Calculated properties

| compound | theory | remark | further energy gain over its best ordinary site (at a site where it displaces an atom of the sheet, at coarser settings) [eV] |
|---|---|---|---|
| one S atom on suspended monolayer graphene with a mono-H-terminated V6 vacancy (6 terminated rim atoms) | r²SCAN+rVV10 | not checked against measurements | 0.68 |